α-zirconium, (101̄0) surface plane, film thickness 16.5 Å
functional: DFT-PBEsol
average nearest-neighbor distance: 3.101 angstrom
separation of the film's two opposite outermost atomic planes: 14.48 angstrom
minimum atomic pair distance r_min: 3.056 angstrom

1T-tin diselenide, 2D form, 2-layer
functional: HSEsol
theoretical direct gap Eg,dir: 1.564 eV
experiment: bulk SnSe2 (CdI2 type, P-3m1): smallest direct gap = 1.62 eV (single crystal, 300 K, forbidden direct transitions, optical absorption edge)

t-hafnia, (100) surface plane, film thickness 7.1 Å
functional: DFT (r2SCAN)
average nearest-neighbor distance: 2.010 angstrom
separation of the film's two opposite outermost atomic planes: 5.633 angstrom
minimum atomic pair distance r_min: 1.997 angstrom

hexagonal ordered GaTe₀.₅Se₀.₅ (P6₃mc), 2D form, 2-layer
functional: r2SCAN+D3(BJ)
remark: doubtful
electron affinity: 3.71 eV